1. NH₄BePO₄ (Pna2₁): r²SCAN bandgap pressure coefficient αP 78.0 meV/GPa, calculated band gap volume deformation potential -5.33 eV, calculated direct band gap deformation potential ∂Eg,dir/∂ln V -5.33 eV, incompressibility K 68.3 GPa
2. Pt(NH3)2Cl2 (P-1): r2SCAN+rVV10 bandgap pressure coefficient αP -40.4 meV/GPa, calculated band gap volume deformation potential 0.80 eV, calculated direct band gap deformation potential ∂Eg,dir/∂ln V 0.80 eV, incompressibility K 19.7 GPa